chalcopyrite MgGeP2 by DFT-PBEsol => bulk modulus 69 GPa
monoclinic CdTe5 [P2/m] by DFT-PBEsol => bulk modulus 45 GPa
orthorhombic Rb2GeAs2 [Ibam] by PET-MAD-S 1.6 (machine-learned potential) => bulk modulus 21 GPa
SrAgCu2 [R-3m] by DFT-PBEsol => bulk modulus 56 GPa
rhombohedral Al2CO [R-3m] by PET-OMat-S (machine-learned potential) => bulk modulus 183 GPa
rhombohedral Y3Tl3ZrTe8 [R-3m] by PET-OMAD-S (machine-learned potential) => bulk modulus 29 GPa
cubic MgAuIn [F-43m] by optPBE-vdW => bulk modulus 61 GPa
In4AlP5 [R3m] by PET-OMAD-S (machine-learned potential) => bulk modulus 69 GPa
tetragonal Au2Ag2Al [I4/mmm] by PET-MAD-S 1.6 (machine-learned potential) => bulk modulus 105 GPa
cubic FeNbF6 [Fm-3m] by PET-OMat-S (machine-learned potential) => bulk modulus 72 GPa
tetragonal SrPdZnAl2 [I4mm] by DFT-HSE06 => bulk modulus 64 GPa
cubic InCuSb [F-43m] by DFT-PBEsol => bulk modulus 75 GPa